Crystal  Symmetry  System  Functional  Remark  Result
monoclinic La4N2Se3  No. 15  Sb(Se) defect (14-fold site), substituted fraction x = 1/12  N12  -  total spin magnetic moment of the cell 1 μ_B; largest local magnetic moment (spin contribution) 0.198 μ_B
tetragonal V4Cr5  No. 139  -  PET-OMat-S (machine-learned potential)  -  bulk modulus B0 208 GPa
tetragonal Sc2AgAl2  No. 127  neutral Ag(Sc) defect, 30-atom host supercell, chemical potentials taken from the elemental phases  DFT-PBEsol  -  defect formation energy 1.15 eV
rhombohedral Au2AgZn4(0001)  No. 166  13.8 Å thin film  DFT-r2SCAN  -  average nearest-neighbor distance 2.592 Å; extent of the slab's atomic coordinates along the surface normal 11.97 Å; min. internuclear distance 2.550 Å
monoclinic Zr2TaNb2Fe  No. 12  -  DFT-r2SCAN  -  formation enthalpy 0.00 eV atom⁻¹
BaOsCoO6  P312  -  vdW-DF2  -  largest local magnetic moment (spin contribution) 0.623 μ_B
monoclinic Sc2Cu2Zn3(100)  No. 12  12.5 Å thin film  DFT-HSE06  -  calculated bandgap 0.00 eV
tetragonal BeZnTe2(110)  No. 122  4.1 Å thin film  WC  -  CBM depth below vacuum 2.87 eV
SbTe  P-3m1  Ga substituting for Sb (site 2 of 3), 16.7% Ga  optPBE-vdW  -  calculated energy gap between occupied and unoccupied states 0.000 eV
orthorhombic Cu2ZnSiS4  -  Pb(Zn) defect, substituted fraction x = 1/4  PET-OMat-S (machine-learned potential)  -  substitution energy E_sub 1.23 eV
orthorhombic TaMn2B4(010)  No. 71  4.7 Å thin film  DFT-PBEsol  -  average nearest-neighbor distance 1.946 Å; extent of the slab's atomic coordinates along the surface normal 3.122 Å; min. internuclear distance 1.759 Å
tetragonal Ca3AgIn2  No. 123  -  PET-OMAD-S (machine-learned potential)  -  bulk modulus B0 38 GPa
tetragonal Ir8Co  No. 139  -  DFT-r2SCAN  -  lattice parameter a 8.078 Å; lattice constant c 3.809 Å; ρ_calc 21.34 g cm⁻³; average nearest-neighbor distance 2.677 Å; min. internuclear distance 2.672 Å
Bi2Te3-type In2Te3  R-3m  Na substituting for In, 1 in 14  rVV10  -  substitution energy E_sub -0.09 eV
Ti8C3P2N3  P-3m1  -  r2SCAN+SOC  -  D(E) averaged from about 0.4 eV below to about 0.4 eV above EF 0.316 states/eV per atom
tetragonal LaPdAgSn2  No. 129  neutral H(i) defect, 30-atom host supercell, chemical potentials taken from the elemental phases  DFT-HSE06  doubtful: it includes the strain energy of another functional's geometry  defect formation energy 0.38 eV